* gas-phase reaction GeH3Et → GeH2 + C2H6: transition-state theory on ωB97M-V//PBE0-D3(BJ) (remark: not checked against measurements) log10 of the high-pressure-limit rate constant in s⁻¹ at 200 °C -14.0, log10 of the high-pressure-limit rate constant in s⁻¹ at 300 °C -9.1, log10 of the high-pressure-limit rate constant in s⁻¹ at 400 °C -5.7
* gas-phase reaction Ti(MeCp)(OtBu)3 → Ti(MeCp)(OH)(OtBu)2 + Me2C=CH2: transition-state theory on r2SCAN-D4//PBE0-D3(BJ) (remark: not checked against measurements) log10 of the high-pressure-limit rate constant in s⁻¹ at 200 °C -9.7, log10 of the high-pressure-limit rate constant in s⁻¹ at 300 °C -5.6, log10 of the high-pressure-limit rate constant in s⁻¹ at 400 °C -2.7
* gas-phase reaction Si(iPr)(NMe2)3 → SiH(NMe2)3 + propene: transition-state theory on ωB97M-V//PBE0-D3(BJ) (remark: not checked against measurements) log10 of the high-pressure-limit rate constant in s⁻¹ at 200 °C -27.0, log10 of the high-pressure-limit rate constant in s⁻¹ at 300 °C -20.0, log10 of the high-pressure-limit rate constant in s⁻¹ at 400 °C -15.1
* gas-phase reaction GaH2(NEt2) → GaH2(NHEt) + C2H4: transition-state theory on PBE0-D3(BJ)//ωB97M-V (remark: not checked against measurements) log10 of the high-pressure-limit rate constant in s⁻¹ at 200 °C -18.6, log10 of the high-pressure-limit rate constant in s⁻¹ at 300 °C -12.9, log10 of the high-pressure-limit rate constant in s⁻¹ at 400 °C -8.9